Cs$_6$OSe$_2$ [P$\bar{3}$m1, #164], P = 0.5 GPa by mBEEF -> electron effective mass 0.46 m0
B$_8$P$_6$SbAs [Amm2, #38], [001] axis strained by -3.6%, remaining dimensions unchanged by PBEsol -> electron effective mass 0.29 m0
Al$_2$Te$_3$ [I4$_1$md, #109] by PBEsol -> electron effective mass 0.36 m0
Cu$_2$B$_2$S$_3$Se [P1, #1] by r2SCAN -> electron effective mass 0.43 m0
SrSnO$_3$ [Imma, #74], -1% equibiaxial strain in (100) by PBEsol -> electron effective mass 0.35 m0
CaLiSeF [P4/nmm] by HSE06 -> electron effective mass 0.41 m0
In$_7$P$_5$As$_2$ [I$\bar{4}$m2, #119] by PBEsol (remark: doubtful: the gap is so narrow that the bands may be inverted) -> electron effective mass 0.02 m0
CaIn2GeO6 [R3], R3 order with 60% unlike pairs by PBEsol -> electron effective mass 0.27 m0
Cs4RbCuSb2 [R-3m], -1% uniaxial strain along [1-100] by PBEsol -> electron effective mass 0.20 m0
CIN [R3m, #160], P = 1 GPa by LDA -> electron effective mass 0.58 m0
C5H5BrClN [Pca21], at 1 GPa by r²SCAN+D3(BJ) -> electron effective mass 2.91 m0
stibnite Sb2S3 [Pnma], +0.75% shear strain between [001] and [010] by r²SCAN+D3(BJ) -> electron effective mass 0.41 m0
CO$_2$ phase III by OFR2 -> electron effective mass 0.72 m0
LaCoH$_6$ [R$\bar{3}$m, #166] by PBEsol -> electron effective mass 0.72 m0
HfPtS$_3$Te [P3m1, #156] by r2SCAN -> electron effective mass 0.67 m0
K$_2$CdSiTe$_4$ [Fmm2, #42], +2.25% equibiaxial strain in (010) by r²SCAN+rVV10 (remark: doubtful) -> electron effective mass 0.61 m0
ZrGeO$_4$ [Pmmm, #47] by PBEsol -> electron effective mass 0.29 m0
Ga$_4$AlAsN$_6$ [R3, #146] by HSE06 -> electron effective mass 0.30 m0
Ba$_2$GeSe$_2$S$_2$ [P2$_1$/m, #11] by r2SCAN (remark: doubtful) -> electron effective mass 0.65 m0
YGaN$_2$ [P3m1, #156], P = 3 GPa by PBEsol -> electron effective mass 0.15 m0
Zr$_4$Fe$_2$Pt$_2$SbAs$_3$ [C2, #5], -4.5% biaxial strain parallel to (100), zero out-of-plane strain by r2SCAN -> electron effective mass 0.49 m0
Ba$_3$ZrTi$_2$O$_9$ [Amm2, #38], P = 12 GPa by PBEsol -> electron effective mass 0.57 m0
thortveitite-type In$_2$Ge$_2$O$_7$ [C2/m, #12], [001]–[010] shear strain: +3% by r²SCAN+D3(BJ) -> electron effective mass 0.26 m0
CaF2 [Fm-3m] by HSE06 -> electron effective mass 0.55 m0